Computed values

Compound; Symmetry; Case; Theory; Result
Ni8GeSi7; Pm; +1.5% biaxial strain in the (100) plane; r²SCAN; "distance from Ni to its farthest first-shell neighbor 2.831 angstrom; strain along the (100) plane normal -1.553 %"
NiFe; C2/m; +1.6% uniaxial strain along [001]; GGA-PBE; "distance from Ni to its farthest first-shell neighbor 2.585 angstrom; average lateral strain -0.435 %"
NiPt5Ge2Si2; Cm; -3% (001) biaxial strain; DFT-LDA; "distance from Ni to its farthest first-shell neighbor 2.691 angstrom; strain along the (001) plane normal 3.171 %"
Fe7Co5Ni2; P2/m; -1% uniaxial strain along [001]; GGA-PBEsol; "distance from Ni to its farthest first-shell neighbor 2.806 angstrom; average lateral strain 0.441 %"
Zn5Ni4Pt; C2/m; uniaxial strain ∥ [100]: -3%; GGA-PBEsol; "distance from Ni to its farthest first-shell neighbor 2.772 angstrom; average lateral strain 1.270 %"
PtNiCu2; C2/m; +3% biaxial strain in the (010) plane; GGA-PBE; "distance from Ni to its farthest first-shell neighbor 2.712 angstrom; strain along the (010) plane normal -2.039 %"
orthorhombic NiGe; -; -; GGA-PBEsol; distance from Ni to its farthest first-shell neighbor 2.768 angstrom
Ni2GaBi; Pmn21; -0.8% biaxial strain in the (001) plane; GGA-PBE; "distance from Ni to its farthest first-shell neighbor 2.980 angstrom; strain along the (001) plane normal 1.081 %"
NiCo2Fe2; C2/m; under an applied pressure of 10 GPa; GGA-PBE; "distance from Ni to its farthest first-shell neighbor 2.474 angstrom; volume change -4.636 %"
CuCoPtNi; Pmmm; +0.75% biaxial strain in the (100) plane; DFT-LDA; "distance from Ni to its farthest first-shell neighbor 2.567 angstrom; strain along the (100) plane normal -0.925 %"
Al8Cu2Ni5Ir; Cmmm; uniaxial strain ∥ [100]: +1.2%; GGA-PBEsol; "distance from Ni to its farthest first-shell neighbor 2.522 angstrom; average lateral strain -0.531 %"
NiLa2O4; Fmmm; -1.2% (110) biaxial strain; GGA-PBEsol; "distance from Ni to its farthest first-shell neighbor 1.915 angstrom; strain along the (110) plane normal 1.403 %"
Ni3GeSi2; Pm; uniaxial strain ∥ [001]: -1%; r²SCAN; "distance from Ni to its farthest first-shell neighbor 2.749 angstrom; average lateral strain 0.401 %"
NiWO4; P2/c; -1.5% biaxial strain in the (001) plane; r²SCAN; "distance from Ni to its farthest first-shell neighbor 2.031 angstrom; strain along the (001) plane normal 1.155 %"
NiHfGe2; Pmc2_1; +0.5% (001) biaxial strain; GGA-PBE; "distance from Ni to its farthest first-shell neighbor 2.555 angstrom; strain along the (001) plane normal -0.504 %"
InNi2Sb; Pmma; uniaxial strain ∥ [001]: +2%; GGA-PBE; "distance from Ni to its farthest first-shell neighbor 2.657 angstrom; average lateral strain -0.643 %"
NiHfSi4; P2/c; under an applied pressure of 12 GPa; GGA-PBEsol; "distance from Ni to its farthest first-shell neighbor 2.572 angstrom; volume change -11.34 %"
Cu2Ni2Ru; C2/m; -1.5% (100) biaxial strain; GGA-PBEsol; "distance from Ni to its farthest first-shell neighbor 2.594 angstrom; strain along the (100) plane normal 1.874 %"
Ni2PtCo3Fe2; Pmmm; -1% (001) biaxial strain; GGA-PBEsol; "distance from Ni to its farthest first-shell neighbor 2.554 angstrom; strain along the (001) plane normal 1.225 %"
RuCoPdNi; Pmmm; -3% biaxial strain in the (001) plane; GGA-PBE; "distance from Ni to its farthest first-shell neighbor 2.711 angstrom; strain along the (001) plane normal 2.883 %"
MnP-type NiSi; -; +1.6% (001) biaxial strain; GGA-PBE; "distance from Ni to its farthest first-shell neighbor 2.726 angstrom; strain along the (001) plane normal -1.651 %"
NiFeB2; Pmc2_1; +0.75% (001) biaxial strain; GGA-PBEsol; "distance from Ni to its farthest first-shell neighbor 2.151 angstrom; strain along the (001) plane normal -0.753 %"
CoNi2Si6; Immm; -; DFT-LDA; distance from Ni to its farthest first-shell neighbor 2.316 angstrom
β-NiAs2; -; uniaxial strain ∥ [010]: +2.4%; GGA-PBEsol; "distance from Ni to its farthest first-shell neighbor 2.373 angstrom; average lateral strain -0.569 %"
PtNiSi2; Pmn21; +1.5% uniaxial strain along [010]; GGA-PBEsol; "distance from Ni to its farthest first-shell neighbor 2.827 angstrom; average lateral strain -0.495 %"
NiPtV; Pmmm; -3% (001) biaxial strain; GGA-PBEsol; "distance from Ni to its farthest first-shell neighbor 2.871 angstrom; strain along the (001) plane normal 2.712 %"
Ni2LaDyC4; Amm2; -; GGA-PBEsol; distance from Ni to its farthest first-shell neighbor 1.980 angstrom
NiCo3; P2/m; uniaxial strain ∥ [001]: +0.5%; GGA-PBEsol; "distance from Ni to its farthest first-shell neighbor 2.464 angstrom; average lateral strain -0.111 %"
AlCu2Ni; P2/m; +1% (001) biaxial strain; GGA-PBE; distance from Ni to its farthest first-shell neighbor 2.757 angstrom
Ni3PtGe2Si2; Pm; uniaxial strain ∥ [001]: -4.5%; GGA-PBE; "distance from Ni to its farthest first-shell neighbor 2.874 angstrom; average lateral strain 1.529 %"
Sn2NiCu3Ag2; Pm; uniaxial strain ∥ [010]: -1.5%; GGA-PBE; "distance from Ni to its farthest first-shell neighbor 3.169 angstrom; average lateral strain 0.739 %"
NiRuSi2; P2_1; +1% (001) biaxial strain; GGA-PBEsol; "distance from Ni to its farthest first-shell neighbor 2.908 angstrom; strain along the (001) plane normal -0.885 %"